crystal  symmetry  theory  remark  formation energy from the elements [eV/atom]
GeSi2N4  Imma  DFT (r2SCAN)  doubtful: it includes the strain energy of another functional's geometry  -0.75